First-principles data

crystal	system	theory	remark	qB(reacting Al, TS) from Bader charge analysis [e]	qB(reacting N, TS) from Bader charge analysis [e]	qB(reacting Mo, TS) from Bader charge analysis [e]	qB(reacting Cl, TS) from Bader charge analysis [e]
amorphous Al2O3 surface with an OH density of 7.2 nm⁻²	reaction [C4H4N]* + MoO2Cl2 → Cl* + [C4H4N]MoO2Cl at a full inhibitor layer of pyrrole (bound by pyrrole + OH* → C4H4N* + H2O; 2.7 per nm²), lateral cell area: 1.11 nm²	r2SCAN+rVV10	one patch of a glass that a learned potential made; the slab has a lower form	2.57	-1.45	2.41	-0.77